Calculated properties

Cs2KHSe2O8 [No. 12] was studied in HISS (remark: doubtful: it includes the strain energy of another functional's geometry), where its energy of mixing from Cs3HSe2O8 and K3HSe2O8 in the C2/m structure equals 1.643 meV/atom.